Simulation summary

When the saddle point for the gas-phase Ir(CH$_{3}$)F$_{5}$ + Al(CH$_{3}$)$_{3}$ → Ir(CH$_{3}$)$_{2}$F$_{4}$ + Al(CH$_{3}$)$_{2}$F ligand-exchange reaction (quartet path, step 2 of 2) is calculated with ωB97X-D3(BJ), the Al-F bond distance (bond that forms during the reaction) is 1.73 Å and the Mayer bond order of the Al–F bond formed in the reaction is 0.81.
When the association complex formed by RuHF$_{4}$ and AlH$_{3}$ in the gas phase before they exchange ligands to yield RuH$_{2}$F$_{3}$ and AlH$_{2}$F (total spin 3/2) is calculated with ωB97X-V, the Al-F bond distance (bond that forms during the reaction) is 1.81 Å and the Mayer bond order of the Al–F bond formed in the reaction is 0.61.
When the product complex for the gas-phase ligand-exchange reaction TaHF$_{4}$ + AlH$_{3}$ → TaH$_{2}$F$_{3}$ + AlH$_{2}$F (total electron spin 0) is calculated with ωB97X-D3(BJ), the Al-F bond distance (bond that forms during the reaction) is 1.65 Å and the Mayer bond order of the Al–F bond formed in the reaction is 1.09.